Simulation summary

r²SCAN gives molecular O2 at an interstitial site in a-Ga2O3 (E_F at the CBM, relative to O2 gas) (remark: a learned potential made the glass; not checked against measurements, and a related check on crystals missed; without dispersion) a std. dev. of E_form over sites bordering voids at charge 0 of 0.46 eV, a std. dev. of E_form over sites bordering voids at charge -1 of 0.53 eV and a std. dev. of E_form over sites bordering voids at charge -2 of 0.36 eV.

HSE06 (relaxed in HSE06) predicts that one added water molecule (whole or as two hydroxyls) in amorphous In-Ga oxide (In:Ga = 3:1) (Fermi level at the conduction band minimum, against water vapour) (remark: a learned potential made the glass; not checked against measurements, and a related check on crystals missed; without dispersion) has a standard deviation over sites beside voids of the formation energy (charge 0, as two hydroxyls) of 0.33 eV and a standard deviation over sites beside voids of the formation energy (charge 0, as a whole molecule) of 0.25 eV.

DD-PBE0 gives the molecular H2 interstitial defect in a-InGaZnO4 cooled at a rate of 270 K ps⁻¹ (E_F at the CBM, relative to H2 gas) (remark: a learned potential made the glass; not checked against measurements) a standard deviation of the formation energy across sites next to voids where H2 remains intact (q = 0) of 0.12 eV.

HISS predicts that a N2_i molecule in a-In-Ga-Zn-O at an In:Ga:Zn atomic ratio of 2:1:3 (E_F at the CBM, relative to N2 gas) (remark: a learned potential made the glass; not checked against measurements; without dispersion) has a std. dev. of E_form over sites bordering voids at charge 0 of 0.56 eV.

r²SCAN predicts that a H2_i molecule in a-In-Ga-Zn-O at an In:Ga:Zn atomic ratio of 2:2:1 (E_F at the CBM, relative to H2 gas) (remark: a learned potential made the glass; not checked against measurements) has a standard deviation of the formation energy across sites next to voids where H2 remains intact (q = 0) of 0.12 eV.

DD-PBE0 gives an O2_i molecule in a-In-Ga-Zn-O at an In:Ga:Zn atomic ratio of 3:2:1 (E_F at the CBM, relative to O2 gas) (remark: a learned potential made the glass; not checked against measurements, and a related check on crystals missed; without dispersion) a std. dev. of E_form over sites bordering voids at charge 0 of 0.39 eV, a std. dev. of E_form over sites bordering voids at charge -1 of 0.28 eV and a std. dev. of E_form over sites bordering voids at charge -2 of 0.30 eV.

HSE predicts that an interstitial O2 molecule in amorphous In-Ga-Zn oxide (In:Ga:Zn = 3:1:2) (Fermi level at the conduction band minimum, against O2 gas) (remark: a learned potential made the glass; not checked against measurements, and a related check on crystals missed; without dispersion) has a std. dev. of E_form over sites bordering voids at charge 0 of 0.68 eV, a std. dev. of E_form over sites bordering voids at charge -1 of 0.30 eV and a std. dev. of E_form over sites bordering voids at charge -2 of 0.38 eV.